[r2SCAN] V₂RuNi₃ (P4/mmm): B0 = 242 GPa
[rev-vdW-DF2] Ga₃AlSe₂S₂ (P3m1): orientationally averaged effective hole mass (harmonic average) = 0.366 m_e, modulus of rigidity (Hill average) = 19.85 GPa, E_VRH = 49.42 GPa, elastic modulus C11 = 100.1 GPa, elastic modulus C12 = 26.49 GPa
[r2SCAN] Nb2CoAl4 (Cm): atomic volume = 15.4 Å³ per atom
[PBEsol] Ti3Ir (P4/mmm) (remark: without LO-TO splitting): highest phonon wavenumber at q = 0 (without LO–TO splitting) = 267 1/cm
[r2SCAN] Hf4FeCuP2 (Pm), +3% uniaxial strain along [001]: DOS within ~0.2 eV of EF = 0.554 states/eV per atom, strain energy per atom = 8.196 meV per atom, axial stress under uniaxial loading (tensile positive) = 5.429 GPa
[HSE06] Al₂B₂PAs₃ (Cm): calculated direct gap Eg,dir = 1.197 eV
[rVV10] C₁₆H₁₂N₂O₈PtS₄ (P1̄), 2 GPa: electron effective mass m* = 1.23 m_e
[MACE-MPA-0 (machine-learned potential)] Ti5In4Si (P4/mmm): lowest optical phonon frequency at Γ (imaginary shown as negative) = 48.83 1/cm